First-principles data

r2SCAN+U gives Ag₂Mn(BO₃)₂ in R3̄, #148 a root-mean-square displacement of Ag along one axis at 0 K of 0.044 Å, a root-mean-square displacement of Mn along one axis at 0 K of 0.036 Å, a root-mean-square displacement of B along one axis at 0 K of 0.052 Å and a root-mean-square displacement of O along one axis at 0 K of 0.056 Å. r2SCAN meta-GGA predicts that AgHgF₄ in I4/mcm, #140 has a root-mean-square displacement of Ag along one axis at 0 K of 0.040 Å, a root-mean-square displacement of Hg along one axis at 0 K of 0.034 Å and a root-mean-square displacement of F along one axis at 0 K of 0.068 Å. r2SCAN meta-GGA gives Sc₅Te₃ in P6₃/mcm, #193 a root-mean-square displacement of Sc along one axis at 0 K of 0.049 Å and a root-mean-square displacement of Te along one axis at 0 K of 0.036 Å. r2SCAN meta-GGA predicts that cubic spinel ZnIn₂O₄ has a root-mean-square displacement of Zn along one axis at 0 K of 0.042 Å, a root-mean-square displacement of In along one axis at 0 K of 0.033 Å and a root-mean-square displacement of O along one axis at 0 K of 0.053 Å. r2SCAN+rVV10 gives 1T-CoTe₂ a root-mean-square displacement of Co along one axis at 0 K of 0.043 Å and a root-mean-square displacement of Te along one axis at 0 K of 0.038 Å. r2SCAN+rVV10 gives Ba₄In₂Te₂S₅ in P4/mbm, #127 a root-mean-square displacement of Ba along one axis at 0 K of 0.041 Å, a root-mean-square displacement of In along one axis at 0 K of 0.040 Å, a root-mean-square displacement of Te along one axis at 0 K of 0.042 Å and a root-mean-square displacement of S along one axis at 0 K of 0.057 Å. r2SCAN+rVV10 predicts that AgVP2S6 in P2/c has a root-mean-square displacement of Ag along one axis at 0 K of 0.063 Å, a root-mean-square displacement of V along one axis at 0 K of 0.048 Å, a root-mean-square displacement of P along one axis at 0 K of 0.048 Å and a root-mean-square displacement of S along one axis at 0 K of 0.056 Å. r2SCAN meta-GGA predicts that perovskite CsCaF₃ has a root-mean-square displacement of Cs along one axis at 0 K of 0.045 Å, a root-mean-square displacement of Ca along one axis at 0 K of 0.046 Å and a root-mean-square displacement of F along one axis at 0 K of 0.073 Å. r2SCAN meta-GGA predicts that CuBSe₂ in Pna2₁, #33 has a root-mean-square displacement of Cu along one axis at 0 K of 0.048 Å, a root-mean-square displacement of B along one axis at 0 K of 0.059 Å and a root-mean-square displacement of Se along one axis at 0 K of 0.037 Å. r2SCAN meta-GGA predicts that Ca₆RuO₈ in Fm3̄m, #225 has a root-mean-square displacement of Ca along one axis at 0 K of 0.045 Å, a root-mean-square displacement of Ru along one axis at 0 K of 0.031 Å and a root-mean-square displacement of O along one axis at 0 K of 0.055 Å. r2SCAN+U gives defect pyrochlore RbFe₂F₆ a root-mean-square displacement of Rb along one axis at 0 K of 0.059 Å, a root-mean-square displacement of Fe along one axis at 0 K of 0.044 Å and a root-mean-square displacement of F along one axis at 0 K of 0.068 Å. r2SCAN+rVV10 predicts that K₆CoSe₄ in P6₃mc, #186 has a root-mean-square displacement of K along one axis at 0 K of 0.066 Å, a root-mean-square displacement of Co along one axis at 0 K of 0.049 Å and a root-mean-square displacement of Se along one axis at 0 K of 0.050 Å.